DFT results

CaCu2Si (P63/mmc, #194), Zn-for-Cu substitution (ZnCu), substituted fraction x = 1/16
functional: DFT (r2SCAN)
remark: doubtful
DOS within ~0.4 eV of E_F: 0.309 states/eV per atom